Simulation summary

At the PBE0-D3(BJ)//ωB97X-D3(BJ) level, the process GaHFCl(g) + e⁻ → GaFCl(g) + H⁺(g) + 2e⁻ (remark: not checked against measurements) shows a thermochemical threshold energy at 0 K of 16.82 eV. According to r²SCAN+rVV10, single Re atom on freestanding graphene with a H-terminated four-atom hole (one C and its three neighbours), one H on each of 6 rim atoms (TS for passing through the sheet) has a deformation energy of the sheet of 7.60 eV. According to ωB97M-V//ωB97X-D3(BJ), the OsO3⁺ + F + 2e⁻ channel in electron ionization of gaseous OsO3F (remark: not checked against measurements) has a thermochemical threshold energy at 0 K of 13.95 eV. At the optB88-vdW//rev-vdW-DF2 level, the surface reaction AlH(N(CH3)3)(ads) → AlH(ads) + N(CH3)3(ads) on Ru(0001) (remark: the same calculation in rev-vdW-DF2 missed its lab check) shows an activation barrier from the adsorbed reactant of 1.22 eV. At the hybrid DFT (HSE06) level, a Si dangling bond (backed by three Si) near the interface of La-doped HfO2/SiO2 on Si(001) (0.7 Å into the Si from interface 1, the upper (001) face of Si against SiO2) (remark: one site in one model) shows a net spin moment (charge state -1) of 0.00 μB, a length of the Si atom's shortest bond, to Si (charge state -1) of 2.345 Å and an intrinsic atomic orbital (IAO) charge of the Si atom (charge state -1) of -0.32 e. At the DFT (r2SCAN) level, an In atom (bonded to 5 O at 2.11 to 2.27 Å) in amorphous InGaZnO_x (In/Ga/Zn molar ratio 3/1/1) (quenched structure 1, no defects) (remark: such values missed their lab check, which had only other elements; a learned potential made the glass) shows a quadrupole coupling C_Q of ¹¹⁵In of -107 MHz and a field-gradient asymmetry η of 0.42. At the RPBE//r²SCAN+rVV10 level, the reaction Hf(MeCp)2Me(OMe) → Hf(MeCp)2(OMe)* + Me* (Hf(MeCp)2Me(OMe) = methoxo(methyl)bis(methylcyclopentadienyl)hafnium) on clean (110) surface of tungsten (1.13 nm² of surface per supercell) (remark: r2SCAN+rVV10 missed its lab check on barriers; a lower path may exist; crowded by its periodic images; the saddle may be that of another motion) shows a transition-state energy (relative to the separated reactants) of 0.45 eV. At the DFT (PBEsol) level, the Si–vacancy pair (V_Ti–Si_Ti) in α-Ti (P63/mmc, #194) (lowest-energy structure on the migration pathway) (remark: a rival form or path lies close; this method missed its lab check) shows a relaxation volume of -13.5 Å³. At the transition-state theory on optB88-vdW//r²SCAN+rVV10 level, the reaction BuSH → SBu* + H* (by S-H scission; BuSH = butanethiol) on bare NiSi(010) slab cut from the Pnma cell with b as its shortest edge (lateral cell area 1.13 nm², under 10 Pa of gas) (remark: r2SCAN+rVV10 missed its lab check on sticking probabilities; assumes that the H is carried off; the slab has a lower form) shows a log10 of the net rate per site in s⁻¹, ignoring competing reactions (150 °C) of 4.4, a log10 of the net rate per site in s⁻¹, ignoring competing reactions (250 °C) of 4.4, a log10 of the net rate per site in s⁻¹, ignoring competing reactions (350 °C) of 4.3 and a log10 of the net rate per site in s⁻¹, ignoring competing reactions (450 °C) of 4.3. At the ωB97M-V//PBE0-D3(BJ) level, the gas-phase reaction AlEt2Cl + HF → AlEtFCl + C2H6 shows a reaction enthalpy at 298 K of -187.9 kJ/mol, a Gibbs energy of reaction at 298 K and 1 bar of -190 kJ/mol, a Gibbs energy of reaction at 500 K and 1 bar of -193 kJ/mol and a Gibbs energy of reaction at 700 K and 1 bar of -194 kJ/mol. According to harmonic transition-state theory on rev-vdW-DF2, the reaction Al(CH3)3F* → Al(CH3)3* + F* on Al-terminated Al3Ti(110) (remark: this method missed its lab check on barriers) has a log10 of the forward rate constant in s⁻¹ (200 °C) of 4.2, a log10 of the forward rate constant in s⁻¹ (300 °C) of 5.7, a log10 of the forward rate constant in s⁻¹ (400 °C) of 6.6 and a log10 of the backward rate constant in s⁻¹ (300 °C, per site at unit coverages) of 7.3. According to LAK on r²SCAN geometries, an O atom (bonded to 1 In and 3 Ga; 3.06 Å from the defect) at an O vacancy (charge 0; the missing O was bonded to 2 Ga and 1 Zn; nearest metals Zn at 1.5 Å, Ga at 1.6 Å, Ga at 2.3 Å, Ga at 2.5 Å and Ga at 3.4 Å) in amorphous InGaZnO_x (In/Ga/Zn molar ratio 2/1/1) (remark: such values missed their lab check; a learned potential made the glass) has a quadrupole coupling C_Q of ¹⁷O of -1.59 MHz. According to HSE06 on r²SCAN geometries, a Zn atom (bonded to 4 O; 3.01 Å from the defect) at interstitial H (charge -1; as H on metal; nearest metals Zn at 1.6 Å, In at 2.5 Å, Zn at 2.7 Å, Zn at 3.0 Å and In at 3.1 Å) in low-density non-crystalline InGaZnO4 (mass density 4.75 g/cm³) (remark: such values missed their lab check; a learned potential made the glass; usually not the lowest form at this charge; includes a lasting rearrangement of the glass) has a quadrupole coupling C_Q of ⁶⁷Zn of 18.2 MHz. According to r²SCAN+rVV10, initially bare TiN(100), after adsorbing 8.4 F per nm² (0.71 nm² cell) has a mean Bader charge (added F bonded to 1 Ti) of -0.59 e and a mean F-Ti bond length (added F bonded to 1 Ti) of 1.751 Å. At the r²SCAN+rVV10 level, the reaction O-H* + Hf(NMe2)4 → O-Hf(NMe2)3* + HNMe2 (Hf(NMe2)4 = tetrakis(dimethylamido)hafnium) at a full inhibitor layer of aniline (bound by aniline + OH* → C6H6N* + H2O; 4.2 per nm²), less one molecule per cell, on Cu2O(100) with 5.6 bridging OH per 100 Å² (model for the native oxide on copper) (1.43 nm² of surface per supercell) shows a Bader charge of the reacting O atom at the transition state of -1.17 e, a Bader charge of the reacting H atom at the transition state of 0.49 e, a Bader charge of the reacting Hf atom at the transition state of 2.42 e and a Bader charge of the reacting N atom at the transition state of -1.25 e. At the r²SCAN+rVV10 level, the band of the wag of H bonded to two Ga (one mode per cell) at the reacting site after the step H2O(g) → OH* + H* (at an adatom and the nearest rest atom (bare Ga and bare Ga)) on clean GaN(0001)-2×2 with Ga adatoms (1.0 nm² cell) (remark: the product may have lower forms) shows a harmonic wavenumber of 603 cm-1 and a harmonic wavenumber with D in place of H of 427 cm-1. At the rev-vdW-DF2//r²SCAN+rVV10 level, the reaction Al* + 3 F* + 3 C2H6(g) → Al(C2H5)3(g) + 3 HF(g) at the added Al atom (originally bonded to 5 F) on α-AlF3(01-12) with one added AlF3 unit (1.92 nm² cell) (remark: r2SCAN+rVV10 missed its lab check on which materials etch) shows an overall reaction energy per atom removed of 8.84 eV. According to HSE06 on r²SCAN geometries, an O atom (bonded to 1 Ga and 2 Zn; 2.77 Å from the defect) at interstitial H (charge -1; as H on metal; nearest metals Zn at 1.6 Å, Zn at 1.7 Å, Ga at 2.3 Å, Zn at 2.9 Å and Zn at 3.0 Å) in amorphous InGaZnO_x (In/Ga/Zn molar ratio 1/3/6) (remark: such values missed their lab check; a learned potential made the glass; usually not the lowest form at this charge) has a quadrupole coupling C_Q of ¹⁷O of 4.97 MHz. According to TASK, N_O-F complex near the a-Al2O3/a-InGaZnO4 interface (distance from interface 1 into the amorphous InGaZnO4: 0.2 Å) (remark: one site in one model; the glass itself may hold the carrier; includes a wider rearrangement of the stack; its depth differs with its charge; the same calculation in HSE06 missed its lab check) has a transition level above valence band of amorphous InGaZnO4 (+4/+1) of 1.94 eV. According to DFT (r2SCAN), vacancy-compensated Y-doped Pca2₁ ZrO2, Y on 6.25% of cation sites and vacancies on 1.56% of O sites ((111) film, ε_xx = ε_yy = -2%, single SQS cell (Zr30Y2O63)) (remark: not checked against measurements) has a lattice constant a of 5.244 Å, a lattice constant b of 5.055 Å and a lattice constant c of 5.106 Å. According to transition-state theory on HSE06-D3(BJ)//r²SCAN+rVV10, the reaction O-H* + Ru(dmpd)2 → O-Ru(dmpd)* + Hdmpd (Ru(dmpd)2 = bis(2,4-dimethylpentadienyl)ruthenium) on amorphous MoO3 with 4.1 OH per nm² (a model of molybdenum's native oxide) (1.46 nm² cell, gas at 10 Pa) (remark: r2SCAN+rVV10 missed its lab check on sticking probabilities; a structure isn't fully relaxed; an upper limit; from a constrained structure, not a true saddle; includes a surface proton's move; its electronic state is in doubt; one patch of a glass that a learned potential made; with estimated vibrations) has a log10 of the net rate per site in s⁻¹, ignoring competing reactions (150 °C) of -10.0, a log10 of the net rate per site in s⁻¹, ignoring competing reactions (250 °C) of -9.1, a log10 of the net rate per site in s⁻¹, ignoring competing reactions (350 °C) of -8.4 and a log10 of the net rate per site in s⁻¹, ignoring competing reactions (450 °C) of -7.9. At the BEEF-vdW on rev-vdW-DF2 geometries level, an ordered monolayer of the phosphonic acid C4H11O3P (R-PO(OH)2 → RPO3H* + H*, R = butyl, H* on a surface anion) on pristine (-111) facet of monoclinic-phase HfO2 (molecular coverage 2.29 nm⁻², 1 per periodic cell) (remark: not checked against measurements; protons moved, so the layer isn't quite the equation's product) shows a reaction energy per molecule (from the uncoated surface and the gas, negative if favourable) of -3.15 eV. According to r²SCAN+rVV10, polar orthorhombic (Pca21) ZrO2 with uncompensated vacancies on 3.12% of the O sites (stress-free, Zr32O62 cell, uniform polarization reversal with oxygen crossing the cation planes, through Pbcm) has a mean travel of the anions relative to the cations of 0.694 Å and an effective charge of an anion over its travel of -2.02 e. According to binary-encounter-Bethe (BEB) theory on Hartree-Fock orbitals with an ωB97M-V threshold, gaseous GaCl3(py) (name: trichloro(pyridine)gallium) (remark: not checked against measurements) has a total electron-impact ionization cross section at 100 eV of 22.0 Å², a total electron-impact ionization cross section at 200 eV of 17.7 Å², a total electron-impact ionization cross section at 500 eV of 10.5 Å² and a total electron-impact ionization cross section at 1000 eV of 6.48 Å².